zinc-blende Si$_{0.5}$Ge$_{0.5}$, uniaxial strain ∥ [111]: +2%, transverse dimensions constant; Tersoff (force field); energy relative to the unstrained structure 4.630 meV atom⁻¹; uniaxial stress (tension positive) 3.437 GPa
NbMoSe$_{2}$Te$_{2}$ in P3m1, no. 156; DFT-LDA; calculated VBM–CBM gap 0.00 eV
TlGaSeTe in Fmmm, no. 69, under uniaxial strain of -2% in the [100] direction; PET-OMat-S (machine-learned potential); energy relative to the unstrained structure 2.345 meV atom⁻¹; uniaxial stress (tension positive) -1.240 GPa
ZrS$_{2}$, nanosheet, isotropic in-plane strain of -1.5%; DFT-LDA; energy relative to the unstrained structure 6.023 meV atom⁻¹; average in-plane stress σ$_{2D}$ (+ tensile, − compressive) -1.554 N/m
MgBe$_{2}$As$_{2}$ in P$\bar{3}$m1, no. 164; DFT (PBEsol); ε(0) 18.6
K$_{2}$NaMnF$_{6}$ in I4/mmm, no. 139, biaxially strained by +2.4% in the (001) plane; DFT (PBE); largest atomic spin magnetic moment 3.610 Bohr magnetons; energy relative to the unstrained structure 3.507 meV atom⁻¹; half-trace of the in-plane stress tensor (compression negative) 1.781 GPa
BaCaF$_{2}$Cl$_{2}$ in R3m, no. 160; DFT (PBEsol); enthalpy of formation -3.15 eV per atom
Pd2Ni2GeSi3 in Pm; DFT (PBEsol); cell parameter a 5.408 Å; lattice parameter b 3.407 Å; unit-cell edge length c 5.886 Å; ρ$_{calc}$ 7.459 g/cc; ⟨d$_{NN}$⟩ 2.345 Å; conventional unit cell angle β 90.48 degrees
AgPd$_{2}$AuGe$_{2}$ in P3m1, no. 156; DFT (PBEsol); ρ$_{calc}$ 11.46 g/cc; ⟨d$_{NN}$⟩ 2.608 Å; cell parameter a 4.332 Å; unit-cell edge length c 5.914 Å; average nearest-neighbor distance at the 14-coordinate Ge site 2.953 Å
MgCdZnTe3 in P3m1; r2SCAN meta-GGA; enthalpy of formation -0.71 eV per atom
SnMoS$_{4}$ in Cm, no. 8, biaxially strained by -4.5% in the (100) plane; PBE+D3(BJ); mean atomic volume 18.8 Å³/atom
Sr$_{2}$TiSnO$_{6}$ in P4/mmm, no. 123; DFT (PBEsol); mean atomic volume 12.7 Å³/atom